DFT results

Calculations on an O atom (bonded to 2 In and 1 Zn; 2.59 Å from the defect) at an O vacancy holding two H (charge 0; as two H on metals; the missing O was bonded to 4 In; nearest metals In at 2.1 Å, In at 2.3 Å, In at 2.3 Å, In at 2.5 Å and Zn at 3.5 Å) in a-InGaZnO4 at a low density of 5.53 g/cm³ with LAK on r²SCAN geometries (remark: such values missed their lab check; a learned potential made the glass; the structure isn't a minimum in HSE06) yield a ¹⁷O quadrupolar coupling constant C_Q of 4.00 MHz.